Calculated properties

r²SCAN+rVV10 gives the reaction Hf(MeCp)2Me(OMe) → C14H19HfO* + H* (by C-H scission; Hf(MeCp)2Me(OMe) = methoxo(methyl)bis(methylcyclopentadienyl)hafnium) at a full inhibitor layer of (dimethylamino)trimethylsilane (bound by SiMe3(NMe2) → SiC5H14N* + ½ H2; 2.0 per nm²) on bare W(110) surface (simulation cell cross-section 1.48 nm²) (remark: the inhibitors move aside, over an unknown barrier) a length of the reacting C–H bond in the transition-state structure of 1.55 Å, a length of the reacting H–W bond in the transition-state structure of 1.81 Å and a length of the reacting C–W bond in the transition-state structure of 2.28 Å.

r²SCAN+rVV10 predicts that the reaction Ru(EtCp)2 → C14H17Ru* + H* (by C-H scission; Ru(EtCp)2 = bis(ethylcyclopentadienyl)ruthenium) at a full inhibitor layer of acetylacetone (enol) (bound by Hacac → C5H7O2* + ½ H2; 3.3 per nm²), less one molecule per cell, on bare Mo(110) surface (simulation cell cross-section 1.54 nm²) (remark: an unconfirmed saddle) has a length of the reacting C–H bond in the transition-state structure of 1.59 Å, a length of the reacting H–Mo bond in the transition-state structure of 1.97 Å and a length of the reacting C–Mo bond in the transition-state structure of 2.43 Å.

r²SCAN+rVV10 predicts that the reaction Ru(EtCp)(NC4H4) → C11H12NRu* + H* (by C-H scission; Ru(EtCp)(NC4H4) = (ethylcyclopentadienyl)(pyrrolyl)ruthenium) at a full inhibitor layer of acetic acid (bound by AcOH → C2H3O2* + ½ H2; 7.6 per nm²), less one molecule per cell, on bare Ru(0001) surface (simulation cell cross-section 1.57 nm²) has a length of the reacting C–H bond in the transition-state structure of 1.58 Å, a length of the reacting H–Ru bond in the transition-state structure of 3.07 Å and a length of the reacting C–Ru bond in the transition-state structure of 2.14 Å.